Calculated properties

Q: What does PBE give for TaW2 (space group Cmcm)?
A: The V/N is 16.7 Å³/atom.

Task: estimate the DD-r2SCANH with spin-orbit coupling result for CaTa2O6 (space group Pnma).
Answer: calculated bandgap energy 5.93 eV
Measurements on CaTa2O6 (phase not stated) find a band gap of 4.0 eV.

Q: What does r2SCAN+rVV10 give for Pb2PdF6 (space group Cmce)?
A: The net spin moment is 0.00 μ_B/atom.

Q: What does r2SCAN give for EuPdGe (space group Pnma)?
A: The modulus of elasticity in shear is 32 GPa and the modulus of elasticity in tension is 85 GPa.

Task: estimate the PBE result for CaIn2AsP (space group P-3m1).
Answer: formation enthalpy -0.60 eV atom⁻¹

Task: estimate the r2SCAN result for Cu2SO4 (space group Fddd).
Answer: ρ 4.21 g/cm3, decomposition energy ΔE_d (compound minus competing phases) 73 meV/atom and cohesive energy 4.13 eV atom⁻¹
Measurements on it find a density of 3.605 g/cm³.

Task: estimate the vdW-DF-cx result for As2S3 (space group Cc).
Answer: formation enthalpy -0.12 eV atom⁻¹
Measurements on As2S3 (orpiment, P21/c) find a formation enthalpy of -96.2 kJ/mol (298.15 K).

Task: estimate the LDA result for Hf3Fe4Ge4 (space group Immm).
Answer: formation enthalpy -0.52 eV atom⁻¹

Task: estimate the r2SCAN result for MnCo2Te (space group Fm-3m).
Answer: calculated bandgap energy 0.00 eV

Q: What does HSE06 give for Ca3CdO4 (space group Cmmm)?
A: The calculated bandgap energy is 4.19 eV.

Task: estimate the r2SCANh result for AcMg4P3Te (space group P3m1).
Answer: calculated E_g (direct) 2.05 eV, ρ 3.82 g/cm3 and decomposition energy ΔE_d (compound minus competing phases) 50 meV/atom

Task: estimate the r2SCAN result for Sr3Cr2Ir2O12 (space group Pn-3m).
Answer: ρ 6.85 g/cm3, decomposition energy ΔE_d (compound minus competing phases) 152 meV/atom and cohesive energy 5.22 eV atom⁻¹

Q: What does PBE give for Dy3NiPd2Sn3 (space group P-62m)?
A: The V/N is 21.3 Å³/atom.

Q: What does r2SCAN+rVV10 give for LuAuO2 (space group P63/mmc)?
A: The formation enthalpy is -2.44 eV atom⁻¹.

Task: estimate the r2SCAN result for Li2PdO2 (space group I4/mmm).
Answer: formation enthalpy -1.33 eV atom⁻¹

Task: estimate the PBEsol result for Co8NbS8 (space group Fm-3m).
Answer: V/N 14.2 Å³/atom

Task: estimate the r2SCAN+rVV10 result for Ra2PbSn2S5 (space group Pc) (remark: the crystal is unstable).
Answer: reaction energy for loss of solid sulfur 1.02 eV per S atom

Task: estimate the r2SCAN+U result for MnSiO3 (space group C2221).
Answer: maximum local moment m_max 4.06 μ_B, spontaneous magnetization 0.00 T and min(E_non-FM) − E_FM -41 meV per magnetic atom

Task: estimate the r2SCAN result for Ta4W4Mo (space group P-3m1).
Answer: ρ 17.24 g/cm3, decomposition energy ΔE_d (compound minus competing phases) -30 meV/atom, cohesive energy 7.84 eV atom⁻¹ and DOS at the Fermi level 0.56 per eV per atom

Q: What does HSE06 give for Ag2AuGaF6 (space group P21/c)?
A: The calculated bandgap energy is 2.73 eV.

Q: What does r2SCAN give for Cu3ScGeSe4 (space group P-43m)?
A: The net spin moment is 0.00 μ_B/atom.

Task: estimate the G0W0@r2SCAN (with r2SCAN's spin-orbit coupling added) result for MgIn2Te4 (space group I-4).
Answer: calculated lowest direct energy gap at the G0W0 level including spin–orbit interaction 2.10 eV and calculated G₀W₀+SOC gap difference E_g(direct) − E_g(fundamental) 0.00 eV

Task: estimate the r2SCAN+U result for La3NdFe4O12 (space group Pm).
Answer: V/N 12.2 Å³/atom

Task: estimate the PBEsol result for LiAc2TaO6 (space group P21/c).
Answer: V/N 13.2 Å³/atom

Q: What does r2SCAN give for Ti4N5 (space group I4/m)?
A: The formation enthalpy is -1.73 eV atom⁻¹.

Q: What does r2SCAN+U fit to orders, Monte Carlo give for Fe3O2F5 (space group Cmmm)?
A: The Néel temperature from energy mapping is 538 K.

Task: estimate the HSE06 result for Tl2SrO4 (space group Pnma).
Answer: formation enthalpy -1.27 eV atom⁻¹

Task: estimate the r2SCAN result for AgTaO3 (space group F-43m).
Answer: calculated E_g (direct) 1.61 eV

Q: What does r2SCAN+rVV10 with independent particles and HSE06's gap give for PbCO3 (space group R3m) (gap: HSE06, wavelength: 589, thickness: 500)?
A: The high-frequency dielectric constant ε_∞ in the independent-particle approximation is 4.04.

Q: What does r2SCAN+U give for MnPdF6 (space group R-3)?
A: The maximum local moment m_max is 2.66 μ_B, the spontaneous magnetization is 0.58 T and the min(E_non-FM) − E_FM is 1 meV per magnetic atom.

Q: What does r2SCAN+rVV10 give for KLi2PS4 (space group I-42m)?
A: The ρ is 2.10 g/cm3, the decomposition energy ΔE_d (compound minus competing phases) is -23 meV/atom and the cohesive energy is 3.63 eV atom⁻¹.

Q: What does r2SCAN give for ordered CaGe0.5Si0.5N2 (space group I-4)?
A: The ρ is 3.92 g/cm3, the decomposition energy ΔE_d (compound minus competing phases) is 4 meV/atom and the cohesive energy is 5.10 eV atom⁻¹.